{"formula": "glassy As₄₃Te₃₀Ge₂₇", "xc": "r2SCAN with HSE06's shift", "remark": "a learned potential made the glass; this method failed a lab check: Tauc gap, between like materials", "theoretical Tauc gap [eV]": 0.563}
{"formula": "amorphous Ge18S57.4Se24.6", "xc": "r2SCAN+D3", "remark": "a learned potential made the glass", "formation energy [eV/atom]": -0.104}
{"formula": "glassy N₁₈.₁₈O₄₅.₄₅Si₃₆.₃₆", "case": "antisite O on the N site, site average at EF = Ev, μ values from the O₂ and N₂ molecules", "xc": "HSE", "remark": "this method failed its lab check in oxides; a learned potential made the glass; HSE06 spreads holes too much in silica; a lower structure may be missing", "formation energy (charge +1) [eV]": -4.23, "formation energy (charge 0) [eV]": -1.20}
{"formula": "glassy ZnO-doped In₂O₃ (13.1 mol% ZnO)", "xc": "r2SCAN+rVV10", "remark": "a learned potential made the glass", "density [g/cm³]": 6.777, "Young's modulus [GPa]": 105.529, "mean coordination of the cations": 5.490, "mean bond length [Å]": 2.152, "formation energy [eV/atom]": -1.756}
{"formula": "glassy Te₈₅Sn₈S₇", "xc": "r2SCAN+rVV10", "remark": "a learned potential made the glass", "density [g/cm³]": 5.695, "Young's modulus [GPa]": 21.139, "mean coordination": 2.553, "mean bond length [Å]": 2.849, "formation energy [eV/atom]": 0.055}
{"formula": "glassy HfO₂-SiO₂-La₂O₃-TiO₂ (molar ratio 55.9:30.1:7.5:6.5)", "xc": "r2SCAN+rVV10", "remark": "a learned potential made the glass", "density [g/cm³]": 6.75}
{"formula": "glassy SiO₂-Al₂O₃-ZrO₂-B₂O₃ (molar ratio 50.9:13.9:27.9:7.3)", "xc": "r2SCAN+rVV10", "remark": "a learned potential made the glass", "harmonic heat capacity (100 K) [J/(g K)]": 0.237, "harmonic heat capacity (150 K) [J/(g K)]": 0.369, "harmonic heat capacity (200 K) [J/(g K)]": 0.479, "harmonic heat capacity (250 K) [J/(g K)]": 0.569, "harmonic heat capacity (300 K) [J/(g K)]": 0.642, "harmonic heat capacity (400 K) [J/(g K)]": 0.749}
{"formula": "glassy SnO₂-ZnO-SiO₂-In₂O₃ (molar ratio 55.8:23.2:15.8:5.3)", "xc": "r2SCAN+rVV10", "remark": "a learned potential made the glass; this method failed its lab check; its conductivities tend to be low", "Allen-Feldman thermal conductivity at 300 K [W/(m K)]": 0.739, "thermal diffusivity at 300 K [mm²/s]": 0.304}